Calculated properties

crystal; space group; case; method; formation enthalpy [eV atom⁻¹]
LaBiO2Br2; P2_1/m, #11; -; r2SCAN+D4; -2.31
PbSn(AsO4)2; C2/m, #12; -; r2SCAN; -1.50
Pb2SnBrF5; P4mm, #99; -; r2SCAN+rVV10; -2.31
Sr2GaN2I; R-3m, #166; -; r2SCAN+rVV10; -1.04
LiMgIr2; Fm-3m, #225; -; PBE; 0.01
Ca2HgN; P-3m1, #164; -; r2SCAN+rVV10; -0.83
RbCl3; Pnma, #62; -; HSE06; -1.06
LuSn2; Cmcm; -; r2SCAN; -0.51
Pt3Sn2Te2; P-3m1, #164; -; r2SCAN+rVV10; -0.52
TiNb; Pm-3m; -; r2SCAN; 0.09
NiPt3S4; Cmmm; -; r2SCAN; -0.52
YTi2O5F; Cm, #8; -; r2SCAN; -3.62
TaFeSb; P6_3mc, #186; -; r2SCAN; 0.24
Ba2Pt; Pnma, #62; no spin; r2SCAN; -0.72
Sc2NiPt; Fm-3m, #225; -; r2SCAN; -0.91
Li2SnGeO4; I-42m, #121; -; r2SCAN; -1.79